Computed values

[r²SCAN+rVV10] F4H2Sn (No. 9): mean Bader basin volume (Sn) = 23.2 Å³, mean Bader basin volume (H) = 0.9 Å³, mean Bader basin volume (F) = 16.5 Å³
[DFT-r2SCAN] GeRuSc2 (No. 123): colour CIELAB (L*) = 76, colour CIELAB (a*) = 3, colour CIELAB (b*) = 1, colour CIELAB (C*) = 4
[DFT-r2SCAN] BaTcF6 (R-3): field gradient Vzz (Ba) = 4.62 ×10²¹ V/m², field gradient's asymmetry (Ba) = 0.00, quadrupole coupling size (Ba) = 26.4 MHz, highest NQR line (Ba) = 13.2 MHz, field gradient Vzz (Tc) = -2.69 ×10²¹ V/m², field gradient's asymmetry (Tc) = 0.00
[r²SCAN+rVV10] PuRb3S8Y3 (No. 166): sizes of spin moments (with spin-orbit coupling, Pu) = 3.80 μB, net spin moment (with spin-orbit coupling) = 3.85 μB per formula unit
[DFT-r2SCAN] La2RhZn (No. 11): elastic constant (C11) = 66.7 GPa, elastic constant (C12) = 40.0 GPa, elastic constant (C13) = 36.5 GPa, elastic constant (C22) = 86.2 GPa, elastic constant (C23) = 56.6 GPa, elastic constant (C33) = 80.7 GPa
[r²SCAN+U shifted to the HSE06 gap] MnO6Sr2Ta (No. 14): theoretical onset above band gap = 0.44 eV, onset of direct absorption at 10 per μm = 4.51 eV, direct absorption at 589 nm = 0.00 per μm, efficiency of an ideal solar cell 0.5 μm thick by direct absorption = 4.7 %
[r²SCAN+U] RbAgNiF6 (P312): net magnetic moment = 0.00 μB/atom
[r²SCAN+rVV10] Ba3BiCl3O3 (No. 62): hole mass (along a) = 6.9 m_e, hole mass (along b) = 22 m_e, hole mass (along c) = 39 m_e
[DFT-r2SCAN] Ga3RhScSn2Y2 (No. 38): states at the Fermi level per eV per atom of its element (Y 4d) = 0.48, states at the Fermi level per eV per atom of its element (Sc 3d) = 0.66, states at the Fermi level per eV per atom of its element (Rh 4d) = 0.50, states at the Fermi level per eV per atom of its element (Ga 4s) = 0.081, states at the Fermi level per eV per atom of its element (Ga 4p) = 0.16, states at the Fermi level per eV per atom of its element (Sn 5s) = 0.037
[r²SCAN shifted to the HSE06 gap] LaO6RaRuZn (No. 8): refractive index at long wavelengths = 2.39, electronic permittivity = 5.72, refractive index at 589 nm = 2.56, birefringence at long wavelengths = 0.025, birefringence at 589 nm = 0.050, onset of direct absorption at 1 per μm = 2.69 eV
[DFT-r2SCAN] Al2Ba5ClIn2IrO13 (No. 194): electron density of states mass = 8.3 m_e, effective density of conduction states at 300 K = 6e+20 per cm³, distance to the next conduction band of its spin = 0.00 eV, hole mass = 26 m_e, hole density of states mass = 10 m_e, effective density of valence states at 300 K = 8.5e+20 per cm³
[r²SCAN+rVV10] Ba2Se6Y3 (No. 12): shear modulus = 28.9 GPa, Young's modulus = 72.6 GPa, Poisson ratio = 0.25, density = 5.01 g/cm³, hydrostatic bulk modulus = 49.4 GPa, universal anisotropy index = 1.0
[DFT-HSE06] PmS6Tb2Tl3 (No. 12) (remark: 4f levels left out): theoretical least direct gap = 2.60 eV, theoretical band gap with spin-orbit coupling = 2.17 eV, theoretical least direct gap with spin-orbit coupling = 2.42 eV
[r²SCAN+rVV10] CuIn2Te4 (C2/m): mean Bader basin volume (Cu) = 15.1 Å³, mean Bader basin volume (In) = 23.0 Å³, mean Bader basin volume (Te) = 36.6 Å³
[DFT-r2SCAN] MgPd2In (P4/mmm): width of hyperbolic range = 0.00 eV, mean interband ε2 from 800 to 2500 nm = 5.5
[DFT-r2SCAN] EuPb2Pd (No. 63): electrons per atom (filled shells, Eu 5d) = 1.5, band centre from the Fermi level (filled shells, Eu 5d) = -3.14 eV, electrons per atom (filled shells, Eu 4f) = 6.9, band centre from the Fermi level (filled shells, Eu 4f) = -0.36 eV, electrons per atom (filled shells, Pd 4d) = 9.3, band centre from the Fermi level (filled shells, Pd 4d) = -3.07 eV
[r²SCAN+rVV10] C16H17N (No. 4): elastic constant (C44) = 3.4 GPa, elastic constant (C55) = 5.6 GPa, elastic constant (C66) = 6.4 GPa, elastic constant (C15) = 0.8 GPa, elastic constant (C25) = 2.0 GPa, elastic constant (C35) = -3.8 GPa
[r²SCAN+rVV10] zirconium dibromide (ZrBr2) (No. 2): bulk over shear modulus = 1.36, longitudinal sound speed = 3.27 km/s, transverse sound speed = 1.99 km/s, mean sound speed = 2.20 km/s, Debye temperature = 217 K, minimum lattice thermal conductivity = 0.44 W/(m K)
[DFT-r2SCAN] AlAu6Ba (No. 123): colour CIELAB (L*) = 84, colour CIELAB (a*) = -1, colour CIELAB (b*) = 15, colour CIELAB (C*) = 15
[DFT-r2SCAN] Nb2Ru3V (No. 51): absorption of a small sphere in water (400 to 700 nm) = 7.2 μm²/μm³, absorption of a small sphere in water (700 to 1350 nm) = 3.1 μm²/μm³
[r²SCAN+U shifted to the HSE06 gap] InCr2VO6 (R3): refractive index at 589 nm (across c) = 2.25, refractive index at 589 nm (along c) = 2.21
[r²SCAN+rVV10 shifted to the HSE06 gap] C12H13B2N (No. 2): refractive index at 589 nm (along a) = 1.62, refractive index at 589 nm (at 13° from b) = 2.07, refractive index at 589 nm (nearly perpendicular to the ab plane) = 2.24
[r²SCAN+rVV10 shifted to the HSE06 gap] F2I2PbRb2 (No. 139): refractive index at long wavelengths = 1.91, electronic permittivity = 3.64, refractive index at 589 nm = 1.98, birefringence at long wavelengths = 0.301, birefringence at 589 nm = 0.371, Abbe number = 18
[r²SCAN+rVV10] Ag2SeSnTe2 (No. 36): electron density of states mass = 0.065 m_e, effective density of conduction states at 300 K = 4.2e+17 per cm³, distance to the next conduction band = 0.71 eV, hole mass = 1.2 m_e, hole density of states mass = 2.1 m_e, effective density of valence states at 300 K = 7.5e+19 per cm³
[DFT-r2SCAN] AgSe2Te (No. 139): interband ε2 (3 eV) = 1.6, interband ε2 (5 eV) = 5.0
[r²SCAN + SOC] K3GaH6 (Cmc21): valence spin splitting = 0.00 meV, conduction spin splitting = 0.00 meV
[r²SCAN+rVV10] CuP4Se3Cl (P21/c): elastic constant (C11) = 40.4 GPa, elastic constant (C12) = 5.7 GPa, elastic constant (C13) = 8.5 GPa, elastic constant (C22) = 30.6 GPa, elastic constant (C23) = 11.2 GPa, elastic constant (C33) = 27.2 GPa
[DFT-r2SCAN] As4HfNi3PdTiZr (No. 6): states at the Fermi level per eV per atom of its element (Hf 5d) = 0.20, states at the Fermi level per eV per atom of its element (Zr 4d) = 0.21, states at the Fermi level per eV per atom of its element (Ti 3d) = 0.35, states at the Fermi level per eV per atom of its element (Ni 3d) = 0.14, states at the Fermi level per eV per atom of its element (Pd 4d) = 0.071, states at the Fermi level per eV per atom of its element (As 4s) = 0.004
[r²SCAN+rVV10] AuCu3-type Bi3La: elastic constant (C11) = 66.9 GPa, elastic constant (C12) = 54.9 GPa, elastic constant (C44) = 25.3 GPa
[DFT-HSE06] AgNa3Se6U2 (No. 12): theoretical least direct gap = 2.13 eV
[DFT-HSE06] GeKNbO5 (No. 15): theoretical band gap = 4.39 eV
[r²SCAN+rVV10] EuLaTe2 (No. 166), 151Eu Mössbauer parameters: isomer shift against EuF3 (Eu) = -11.8 mm/s, quadrupole coupling (Eu) = 0.09 mm/s